Simulation summary

When trigonal Y$_{3}$ScC$_{2}$Se$_{2}$ (space group P3m1) is calculated with HSE06 hybrid DFT, the lattice parameter along the a axis is 3.694 Å, the lattice parameter c is 12.99 Å, the ρ is 5.341 g/cm3, the mean NN distance is 2.581 Å and the shortest interatomic distance d$_{min}$ is 2.443 Å. When Ru substituting for Nb in KNbO3 (space group Amm2) (1 in 8) is calculated with r2SCAN meta-GGA, the lattice parameter along the a axis is 3.962 Å, the unit-cell edge length b is 5.683 Å, the lattice parameter c is 5.701 Å, the average bond length at the dopant site (6 nearest neighbors) is 1.978 Å and the atomic volume change ΔΩ/Ω$_{0}$ is -1.365 %. When the (101) surface of CaCu4Zn4 (space group I4/m) (7.6 Å film) is calculated with GGA-PBEsol, the γ$_{surf}$ is 1.25 J/m². When substitutional rhenium on the manganese site in monoclinic Mn$_{2}$Fe$_{4}$PdNi$_{5}$ (space group P2/m) (sublattice concentration 1/4) is calculated with r2SCAN meta-GGA, the DOS near E$_{F}$ (about ±0.4 eV) is 0.660 states/eV per atom, the degree of spin polarisation around E$_{F}$ is -28.45 %, the total spin moment per cell is 41.81 μB and the maximum local spin moment is 3.811 μB. When a neutral Ca interstitial in CaPt3B (space group P-31m) (30-atom cell) is calculated with r2SCAN meta-GGA, the largest displacement magnitude among host-lattice atoms is 1.501 Å. When As substituting for P in Ag2CuPSe4 (space group I-4) (1 in 5) is calculated with optB88-vdW, the theoretical energy gap between occupied and unoccupied states is 0.156 eV. We ran TASK on a neutral gold monovacancy in orthorhombic FrAuSe (space group Cmcm) (supercell size: 24 atoms) (remark: doubtful: the moment doesn't fit the electron count, so bands are partly filled on this k-mesh) and found that its total spin moment per cell is 0.775 μB and its maximum local spin moment is 0.101 μB. When substitutional antimony on the selenium site (site 2 of 2) in monoclinic Cu$_{2}$Al$_{2}$SSe$_{3}$ (space group C2) (sublattice concentration 1/18) is calculated with DFT-LDA (remark: doubtful: the moment doesn't fit the electron count, so bands are partly filled on this k-mesh), the theoretical maximum gap around the Fermi energy is 0.793 eV and the theoretical energy gap between occupied and unoccupied states is 0.000 eV. We ran HSE06 hybrid DFT on a neutral zinc monovacancy (site 1 of 2) in orthorhombic Cs$_{2}$Zn$_{3}$S$_{4}$ (space group Ibam) (supercell size: 36 atoms) and found that its theoretical maximum gap around the Fermi energy is 3.206 eV, its theoretical energy gap between occupied and unoccupied states is 0.458 eV, its total spin moment per cell is 2 μB and its maximum local spin moment is 0.324 μB. When Cr5Co (space group Cmmm) is calculated with GGA-PBEsol (remark: doubtful), the ΔE$_{f}$ is 0.07 eV per atom. When the (100) surface of CaCoNiGe2 (space group I-4m2) (5.9 Å film) is calculated with HSE06 hybrid DFT (remark: doubtful: it includes the strain energy of another functional's geometry), the γ$_{surf}$ is 1.31 J/m². When a (11-20)-oriented surface of hexagonal KCrO$_{2}$ (space group P6$_{3}$/mmc) (film 7.6 angstroms in thickness) is calculated with HSEsol (remark: not the ground state), the electron affinity (EA) is 0.76 eV.